Computed values

Task: estimate the rev-vdW-DF2//r²SCAN+rVV10 result for H2O2 adsorbed on bare amorphous InGaZnO4 (coverage 0.86 per nm², intact) (remark: not checked against measurements; one small patch, and a learned potential made the glass; at best metastable, as a reacted form is lower in r2SCAN+rVV10).
Answer: adsorption energy, defined as E(adsorbate/surface) − E(surface) − E(free adsorbate) -1.28 eV

Q: What does r²SCAN ΔSCF on r²SCAN+rVV10 geometries give for a C atom (in a molecule with no bond to the surface; bonded to H and 2 C; one of 5 alike) of intact adsorbed PhSH on α-cristobalite SiO2(101) surface with 4.9 single silanol groups per nm² (coverage 0.61 per nm²) (remark: not checked against measurements)?
A: The core-level C 1s binding-energy shift (relative to C bonded to H and 2 C in gaseous PhSH, 1.39 and 1.40 Å from its heavy neighbours) is -0.11 eV, the initial-state part of the C 1s shift (relative to C bonded to H and 2 C in gaseous PhSH, 1.39 and 1.40 Å from its heavy neighbours) is 0.55 eV and the final-state (screening) part of the C 1s shift (relative to C bonded to H and 2 C in gaseous PhSH, 1.39 and 1.40 Å from its heavy neighbours) is -0.66 eV.